Calculated properties

Task: estimate the SCAN+rVV10 result for Mg2BeHgTe4 (P-42m) (remark: doubtful).
Answer: mean electron mass 0.13 electron masses

Q: What does HSE06 give for HgSnZn2Te4 (I-4)?
A: The mean electron mass is 0.23 electron masses.